{"formula": "Zr2TaTe6", "sg": "C2/m", "xc": "r2SCAN meta-GGA", "ratio of the second-greatest to the greatest of the three principal plasma energies": 0.97, "share of sunlight that a flat surface absorbs [%]": 59, "transmittance of daylight through a film 10 nm thick [%]": 62, "plasmonic quality −ε1/ε2 at 633 nm": 0.00, "reflectance at 633 nm [%]": 38, "contrast of the reflectance between polarisations at 633 nm [points]": 14}
{"formula": "tetragonal CoFeZr4", "sg": "I422, No. 97", "xc": "r2SCAN meta-GGA", "ratio of the second-greatest to the greatest of the three principal plasma energies": 0.82, "share of sunlight that a flat surface absorbs [%]": 37, "transmittance of daylight through a film 10 nm thick [%]": 18, "plasmonic quality −ε1/ε2 at 633 nm": 0.18, "reflectance at 633 nm [%]": 62, "contrast of the reflectance between polarisations at 633 nm [points]": 3}
{"formula": "monoclinic SbSc6Se5", "sg": "C2/m, No. 12", "xc": "r2SCAN meta-GGA", "ratio of the second-greatest to the greatest of the three principal plasma energies": 0.99, "share of sunlight that a flat surface absorbs [%]": 48, "transmittance of daylight through a film 10 nm thick [%]": 70, "plasmonic quality −ε1/ε2 at 633 nm": 0.00, "reflectance at 633 nm [%]": 23, "contrast of the reflectance between polarisations at 633 nm [points]": 2}
{"formula": "orthorhombic AlTa3", "sg": "Cmcm, No. 63", "xc": "r2SCAN meta-GGA", "ratio of the second-greatest to the greatest of the three principal plasma energies": 0.90, "share of sunlight that a flat surface absorbs [%]": 41, "transmittance of daylight through a film 10 nm thick [%]": 19, "plasmonic quality −ε1/ε2 at 633 nm": 0.00, "reflectance at 633 nm [%]": 57, "contrast of the reflectance between polarisations at 633 nm [points]": 3}
{"formula": "cubic CoGeSi", "sg": "F-43m, No. 216", "xc": "r2SCAN meta-GGA", "ratio of the second-greatest to the greatest of the three principal plasma energies": 1, "share of sunlight that a flat surface absorbs [%]": 45, "transmittance of daylight through a film 200 nm thick [%]": 0.00, "plasmonic quality −ε1/ε2 at 555 nm": 0.00, "reflectance at 555 nm [%]": 34, "contrast of the reflectance between polarisations at 555 nm [points]": 0}
{"formula": "orthorhombic SeZr2", "sg": "Pnnm, No. 58", "xc": "r2SCAN+rVV10", "ratio of the second-greatest to the greatest of the three principal plasma energies": 0.68, "share of sunlight that a flat surface absorbs [%]": 45, "transmittance of daylight through a film 10 nm thick [%]": 23, "plasmonic quality −ε1/ε2 at 633 nm": 0.00, "reflectance at 633 nm [%]": 53, "contrast of the reflectance between polarisations at 633 nm [points]": 5}
{"formula": "tetragonal InScZr2", "sg": "P4/mmm, No. 123", "xc": "r2SCAN meta-GGA", "ratio of the second-greatest to the greatest of the three principal plasma energies": 1, "share of sunlight that a flat surface absorbs [%]": 39, "transmittance of daylight through a film 200 nm thick [%]": 0.00, "plasmonic quality −ε1/ε2 at 555 nm": 0.31, "reflectance at 555 nm [%]": 55, "contrast of the reflectance between polarisations at 555 nm [points]": 2}
{"formula": "hexagonal LaPd6Sn4", "sg": "P-6m2, No. 187", "xc": "r2SCAN meta-GGA", "ratio of the second-greatest to the greatest of the three principal plasma energies": 0.82, "share of sunlight that a flat surface absorbs [%]": 42, "transmittance of daylight through a film 10 nm thick [%]": 29, "plasmonic quality −ε1/ε2 at 633 nm": 0.04, "reflectance at 633 nm [%]": 52, "contrast of the reflectance between polarisations at 633 nm [points]": 10}
{"formula": "Ni20Zn3B6", "sg": "Fm-3m", "xc": "r2SCAN meta-GGA", "ratio of the second-greatest to the greatest of the three principal plasma energies": 1, "share of sunlight that a flat surface absorbs [%]": 36, "transmittance of daylight through a film 10 nm thick [%]": 30, "plasmonic quality −ε1/ε2 at 633 nm": 0.49, "reflectance at 633 nm [%]": 63, "contrast of the reflectance between polarisations at 633 nm [points]": 0}
{"formula": "orthorhombic AlCo5Sc12", "sg": "Immm, No. 71", "xc": "r2SCAN meta-GGA", "ratio of the second-greatest to the greatest of the three principal plasma energies": 0.89, "share of sunlight that a flat surface absorbs [%]": 43, "transmittance of daylight through a film 10 nm thick [%]": 21, "plasmonic quality −ε1/ε2 at 633 nm": 0.00, "reflectance at 633 nm [%]": 56, "contrast of the reflectance between polarisations at 633 nm [points]": 7}
{"formula": "Cr8Re", "sg": "I4/mmm", "xc": "r2SCAN meta-GGA", "ratio of the second-greatest to the greatest of the three principal plasma energies": 0.42, "share of sunlight that a flat surface absorbs [%]": 46, "transmittance of daylight through a film 10 nm thick [%]": 11, "plasmonic quality −ε1/ε2 at 250 nm": 0.90, "reflectance at 250 nm [%]": 69, "contrast of the reflectance between polarisations at 250 nm [points]": 0}
{"formula": "orthorhombic CuGe4Y2", "sg": "Amm2, No. 38", "xc": "r2SCAN+rVV10", "ratio of the second-greatest to the greatest of the three principal plasma energies": 0.93, "share of sunlight that a flat surface absorbs [%]": 43, "transmittance of daylight through a film 10 nm thick [%]": 22, "plasmonic quality −ε1/ε2 at 1550 nm": 0.28, "reflectance at 1550 nm [%]": 68, "contrast of the reflectance between polarisations at 1550 nm [points]": 14}
{"formula": "Ca2La3N4", "sg": "C2/m", "xc": "r2SCAN meta-GGA", "remark": "only rough, in a semimetal", "ratio of the second-greatest to the greatest of the three principal plasma energies": 0.50}
{"formula": "Ga8Se", "sg": "I4/mmm", "xc": "r2SCAN meta-GGA", "ratio of the second-greatest to the greatest of the three principal plasma energies": 0.92, "share of sunlight that a flat surface absorbs [%]": 13, "transmittance of daylight through a film 200 nm thick [%]": 0.00, "plasmonic quality −ε1/ε2 at 555 nm": 2.35, "reflectance at 555 nm [%]": 89, "contrast of the reflectance between polarisations at 555 nm [points]": 0}
{"formula": "tetragonal La2OSb", "sg": "P4/nmm, No. 129", "xc": "r2SCAN meta-GGA", "ratio of the second-greatest to the greatest of the three principal plasma energies": 1, "share of sunlight that a flat surface absorbs [%]": 65, "transmittance of daylight through a film 200 nm thick [%]": 2, "plasmonic quality −ε1/ε2 at 555 nm": 0.00, "reflectance at 555 nm [%]": 31, "contrast of the reflectance between polarisations at 555 nm [points]": 3}
{"formula": "tetragonal AlHf4Si", "sg": "I422, No. 97", "xc": "r2SCAN+rVV10", "ratio of the second-greatest to the greatest of the three principal plasma energies": 0.76, "share of sunlight that a flat surface absorbs [%]": 46, "transmittance of daylight through a film 10 nm thick [%]": 28, "plasmonic quality −ε1/ε2 at 633 nm": 0.00, "reflectance at 633 nm [%]": 47, "contrast of the reflectance between polarisations at 633 nm [points]": 2}